Calculated properties

[DFT (r2SCAN)] CeNi₂Sn₂ [#129]: mean Ce Bader volume = 21.6 Å³, mean Ni Bader volume = 16.5 Å³, mean Sn Bader volume = 22.4 Å³
[DFT (r2SCAN)] HfFeCo₂B [#123]: mean Hf Bader volume = 12.6 Å³, mean Fe Bader volume = 12.0 Å³, mean Co Bader volume = 12.3 Å³, mean B Bader volume = 7.5 Å³
[r2SCAN+U] BiMg30VO32 [P4/mmm]: mean Bi Bader volume = 17.8 Å³, mean Mg Bader volume = 4.6 Å³, mean V Bader volume = 9.6 Å³, mean O Bader volume = 14.3 Å³
[DFT (r2SCAN)] U2Ir3Si5 [Ibam]: mean U Bader volume = 19.6 Å³, mean Ir Bader volume = 22.2 Å³, mean Si Bader volume = 12.4 Å³
[DFT (r2SCAN)] pyrite-type MgSe₂ [#205]: mean Mg Bader volume = 6.2 Å³, mean Se Bader volume = 30.8 Å³
[r2SCAN+rVV10] NaCuSbTe₃ [#11]: mean Na Bader volume = 10.4 Å³, mean Cu Bader volume = 14.9 Å³, mean Sb Bader volume = 23.5 Å³, mean Te Bader volume = 41.2 Å³
[DFT (r2SCAN)] Mg8PdAg2 [C2/m]: mean Mg Bader volume = 8.2 Å³, mean Pd Bader volume = 54.0 Å³, mean Ag Bader volume = 48.5 Å³
[r2SCAN+rVV10] Cs₄P₂S₉ [#15]: mean Cs Bader volume = 38.0 Å³, mean P Bader volume = 10.2 Å³, mean S Bader volume = 31.8 Å³
[DFT (r2SCAN)] MnCo₄Ga₃ [#47]: mean Mn Bader volume = 10.5 Å³, mean Co Bader volume = 12.1 Å³, mean Ga Bader volume = 11.7 Å³
[r2SCAN+rVV10] LiTl₂LaCl₆ [#14]: mean Li Bader volume = 3.7 Å³, mean Tl Bader volume = 31.3 Å³, mean La Bader volume = 20.2 Å³, mean Cl Bader volume = 31.8 Å³
[r2SCAN+rVV10] C₂₂H₂₀B₂F₈N₄ [#2]: mean C Bader volume = 10.0 Å³, mean H Bader volume = 5.5 Å³, mean B Bader volume = 1.0 Å³, mean N Bader volume = 14.1 Å³, mean F Bader volume = 15.9 Å³
[DFT (r2SCAN)] V₂FeCo₉ [#123]: mean V Bader volume = 9.1 Å³, mean Fe Bader volume = 10.4 Å³, mean Co Bader volume = 11.5 Å³